## glassy InGaZnO4, Zn atom (neighbours O at 1.87, 1.99, 2.00 and 2.02 Å; H at 1.84 Å; nearest metal Zn at 2.82 Å; 1.84 Å from the defect) at an O vacancy holding two H (charge +1; as two H on metals; the missing O was bonded to 2 In, 1 Ga and 1 Zn; nearest metals Ga at 2.1 Å, In at 2.2 Å, Zn at 2.3 Å, In at 2.5 Å and Zn at 3.2 Å)
r²SCAN results
remark: a learned potential made the glass; the structure isn't a minimum in HSE06; this form is never the stable one in HSE06
s-orbital spin population in the atom's PAW sphere: -0.012 electrons
α minus β p-electron population in the atom's PAW sphere: -0.004 electrons
d spin density integrated over the atom's PAW sphere: 0.083 electrons

## RuCpEt(CO)2 adsorbed on dried amorphous SiO2, with strained, exposed Si and 1.4 free OH per nm², coverage 0.69 × 10¹⁴ cm⁻², molecular state
r2SCAN+rVV10 results
remark: this method missed its lab check; one small patch, and a learned potential made the glass; the surface is metastable, as it has a lower form
adsorption energy E_ads (negative = exothermic): -0.88 eV